DFT results

Compound & Symmetry & Case & Theory & Remark & Result & experiment \\
\hline
AcGaN$_2$ & No. 19 & - & r2SCAN & - & magnetic moment per atom 0.00 μB/atom & - \\
NaPtRhO$_4$ & No. 74 & - & r2SCAN & - & magnetic moment per atom 0.00 μB/atom & - \\
Sc$_3$PbBiTe & No. 186 & - & r2SCAN+rVV10 & - & G-modulus 28 GPa; Young's modulus of elasticity 74 GPa & - \\
Zr$_4$BeB$_3$N$_2$ & No. 160 & - & phonons alone in r2SCAN, at 300 K & - & electron MFP at 300 K from r²SCAN 7.2 nm & - \\
3R-TaS2 & R3m & - & G0W0@r2SCAN & - & mean free path for inelastic scattering of 5 eV electrons at the G0W0 level 0.5 nm; G0W0 hole lifetime at 2 eV 3.5 fs; inelastic scattering length of holes at 2 eV in the G0W0 approximation 1.1 nm & - \\
Sr$_2$AgHgCdV$_3$O$_{12}$ & No. 73 & (110)-oriented surface & r2SCAN & - & E$_{surf}$ 0.78 J m-2 & - \\
CoNi$_3$H$_6$ & No. 1 & - & r2SCAN & - & ρ$_{calc}$ 6.31 g/cc; energy above the lowest-energy combination of other phases 94 meV/atom; energy of cohesion 3.19 eV/atom; N(E$_F$) 0.22 per eV per atom & - \\
KBeAs & P63/mmc & - & HSE06 & - & calculated band-gap energy 1.71 eV & - \\
ordered Sn$_{0.75}$Ge$_{0.25}$S & No. 146 & - & r2SCANh & - & static ε$_r$ 19.1 & - \\
Ag₂CuTaTe₄ & P-42m & temperature: 600, bands: hse06, carriers: electrons, doping: 19 & r2SCAN's bands fitted to HSE06's (with spin-orbit coupling) & - & E$_{CBM}$ − E$_{VBM}$ of the bands used (HSE06+SOC) 1.71 eV & - \\
Tl$_3$InNb$_4$O$_8$F$_8$ & No. 1 & - & r2SCAN+rVV10 & - & compression modulus 53 GPa & - \\
Zn$_2$TiNbO$_6$ & No. 148 & - & r2SCAN & - & compression modulus 119 GPa & - \\
BeB$_7$As$_7$Te & No. 25 & temperature: 300 & r2SCAN & - & c-axis lattice thermal conductivity at 300 K from the Boltzmann transport equation with r2SCAN 53.47 W/(m·K); increase in κ$_L$ from natural abundance to isotopically pure at 300 K in r2SCAN 15.4 % & - \\
Cu$_2$Pt$_3$O$_8$ & No. 12 & - & r2SCAN+U & - & formation energy -0.67 eV/atom & - \\
chalcopyrite CuAlTe$_2$ & - & - & an optimally tuned hybrid with spin-orbit coupling & - & calculated band-gap energy 2.23 eV & band gap = 2.06 eV (approximate) \\
YHf$_2$N$_3$ & No. 139 & - & r2SCAN & - & volume 12.4 Å^3/atom & - \\
MoTeSe & No. 160 & - & optB88-vdW & - & ρ$_{calc}$ 7.13 g/cc; energy above the lowest-energy combination of other phases 23 meV/atom & - \\
Co$_3$RuB$_5$ & No. 141 & - & r2SCAN & - & volume 7.9 Å^3/atom & - \\
Ti3C2Cl2 & R-3m & (0001) surface & r2SCAN & - & E$_{surf}$ 0.03 J m-2 & - \\
KBeSb & No. 194 & - & Kwant, on bands from HSE06 with spin-orbit coupling & or less, for an indirect gap, without phonons & peak tunnelling current density under forward bias -6 log₁₀ of A/cm²; tunnel current density J$_{tun}$ at a reverse voltage of 0.3 V -6 log₁₀ of A/cm² & - \\
LiPd$_3$H$_4$ & No. 66 & (101)-oriented surface & r2SCAN & - & E$_{surf}$ 0.78 J m-2 & - \\
calcio-olivine (Ca$_2$SiO$_4$) & - & - & r2SCAN & - & magnetic moment per atom 0.00 μB/atom & - \\
AgIn$_2$AsTe$_2$ & No. 119 & (001)-oriented surface & r2SCAN+rVV10 & - & E$_{surf}$ 0.32 J m-2 & - \\
delafossite CuAlO$_2$ & No. 166 & - & DD-r2SCANH with spin-orbit coupling & - & calculated band-gap energy 3.95 eV & - \\